First-principles data

According to PBE+D3(BJ), a (110)-oriented bcc gold surface (4.6 Å film) (remark: doubtful: it includes the strain energy of another functional's geometry) has a surface energy γ of 1.35 J/m². When Au (Fm-3m) is measured, the mean surface energy is 1.4 J/m² (solid-vapor).
According to PBEsol, a (111)-oriented L12 ZrIr3 surface (6.9 Å film) (remark: doubtful: it includes the strain energy of another functional's geometry) has a surface energy γ of 2.82 J/m².
At the PBE level, a (010)-oriented HfVSi4 surface (Amm2) (3.6 Å film) shows a surface energy γ of 1.90 J/m².
At the PBE level, a (11-20)-oriented Zr3MoN4 surface (P-6m2) (4.7 Å film) shows a surface energy γ of 1.83 J/m².
According to optB86b-vdW, a (100)-oriented SrPd2As2 surface (P4/nmm) (9.0 Å film) (remark: doubtful: it includes the strain energy of another functional's geometry) has a surface energy γ of 0.96 J/m².
At the SevenNet-l3i5 (machine-learned potential) level, a (11-20)-oriented MgCdZn2O4 surface (P3m1) (8.2 Å film) shows a surface energy γ of 0.82 J/m².
At the rigid-ion Morse (force field) level, a (100)-oriented monoclinic scandia surface (4.3 Å film) shows a surface energy γ of 1.56 J/m².
According to PBEsol, a (10-10)-oriented surface of calcium nitride hydride (Ca2NH) (P-3m1) (15.0 Å film) has a surface energy γ of 0.86 J/m².
According to r2SCAN, the (110) surface of Mg2Si (Fm-3m) (11.2 Å film) has a surface energy γ of 0.93 J/m².
According to PBE+D3(BJ), a (110)-oriented cubic boron arsenide surface (13.5 Å film) (remark: doubtful: it includes the strain energy of another functional's geometry) has a surface energy γ of 1.91 J/m².
According to PBE, a (10-10)-oriented Pb2CGe surface (P63mc) (3.6 Å film) has a surface energy γ of 0.31 J/m².
According to PBE, a (010)-oriented K2PbSiTe4 surface (C2/m) (4.2 Å film) has a surface energy γ of -0.03 J/m².
According to LDA, a (100)-oriented marcasite-type iron diselenide surface (4.7 Å film) (remark: doubtful) has a surface energy γ of 2.00 J/m².
At the SevenNet-0 (machine-learned potential) level, the (010) surface of M'-YTaO4 (P2/c) (11.1 Å film) shows a surface energy γ of 0.63 J/m².
At the PBE level, the (11-20) surface of Mo2C (P-3m1) (4.6 Å film) shows a surface energy γ of 2.99 J/m².
At the PET-MAD-S 1.6 (machine-learned potential) level, a (100)-oriented YSc2InN4 surface (I-4m2) (11.5 Å film) shows a surface energy γ of 1.15 J/m².